DFT results

Calculations on MgBe8P6 [P2/m, no. 10] with DFT (r2SCAN) yield an E_f of -0.4 eV/atom. With DFT (r2SCAN), we obtain for SrLa3SbSe4 [R3, no. 146] an E_f of -2.1 eV/atom. Calculations on RbNaCoMnSe3 [P2_12_12_1, no. 19] with hybrid DFT (HSE06) yield an E_f of -1.1 eV/atom. Calculations on AlVSeS3 [P2_1/m, no. 11] with r²SCAN+rVV10 yield an E_f of -1.0 eV/atom.